Within transition-state theory on optB88-vdW//r2SCAN+rVV10, the reaction O-H* + Mo(PhEt)2 → O-Mo(PhEt)(PhEt·H)* (Mo(PhEt)2 = bis(ethylbenzene)molybdenum) at a full inhibitor layer of bis(dimethylamino)dimethylsilane (bound by SiMe2(NMe2)2 + H* → SiC4H12N* + C2H7N; 2.1 per nm²), less one molecule per cell, on amorphous SiO2 surface with an OH density of 4.1 nm⁻² (A = 1.45 nm², P = 10 Pa) (remark: not checked against measurements; a lower path may exist; a spectator ligand has slipped on or left its metal; an unconfirmed saddle; one patch of a glass that a learned potential made; the reference layer relaxed to a lower form; the slab has a lower form; with estimated vibrations) is found to have a log10(net TOF / s⁻¹) at 150 °C, without competing reactions of -17.1, a log10(net TOF / s⁻¹) at 250 °C, without competing reactions of -14.1 and a log10(net TOF / s⁻¹) at 350 °C, without competing reactions of -12.5.